DFT results

Calculations on HCOOH(ads) → HCOO(ads) + H(ads) on Mo(110) at a PhEt precoverage of 1.7 nm⁻² (1.75 nm² cell, PhEt: ethylbenzene) with harmonic transition-state theory on RPBE//rev-vdW-DF2 (remark: the search may have missed a lower arrangement of the layer) yield a lg(k$_{fwd}$/s⁻¹) at 200 °C of 7.9, a lg(k$_{fwd}$/s⁻¹) at 300 °C of 8.9, a lg(k$_{fwd}$/s⁻¹) at 400 °C of 9.5 and a lg(k$_{rev}$/s⁻¹) at 300 °C, site-normalised, unit coverages of -2.3.

Calculations on the reaction Ru(EtCp)(dmpd)* + O* → Ru(cyclo[C(CH2CH3)CCHCHCH])(dmpd)* + OH* on Ru(10-15) (dmpd: 2,4-dimethylpentadienyl) with harmonic transition-state theory on r²SCAN+rVV10//rev-vdW-DF2 (remark: the same calculation in rev-vdW-DF2 missed its lab check on barriers; the barrier may be far too high, as the path may not begin at the reactant's lowest pose) yield a 200 °C forward rate constant per site at unit coverages, log10(k/s⁻¹) of -1.7, a 300 °C forward rate constant per site at unit coverages, log10(k/s⁻¹) of 0.8, a 400 °C forward rate constant per site at unit coverages, log10(k/s⁻¹) of 2.6 and a lg(k$_{rev}$/s⁻¹) at 300 °C, site-normalised, unit coverages of -10.8.